Calculated properties

Formula  Case  Theory  Remark  ΔE_seg (reference: same defect in bulk Al₃Sc, negative = segregation favored) [eV]
diffusion of the Al self-interstitial along the coincidence interface of Al3Sc(111) with N-terminated TiN(111)  near-coincidence 1:4 cell, rotated through 0°, TiN layer under -3.4% and -3.4% in-plane strain  DFT-r2SCAN  this method missed its lab check; an idealized interface  -0.60
diffusion of the interstitial O along the Σ3 (112)[1-10] symmetric tilt grain boundary in L12 Al3Sc  -  DFT-PBEsol  not checked against measurements  -1.12
diffusion of the Sc self-interstitial along the coincidence interface of Al3Sc(111) with Ta-terminated WC-type TaN(0001)  near-coincidence 1:4 cell, rotated through 0°, TaN layer under -1.6% and -1.6% in-plane strain  DFT-r2SCAN  this method missed its lab check; an idealized interface; the defect's lowest form includes an antisite, and might come apart  -0.60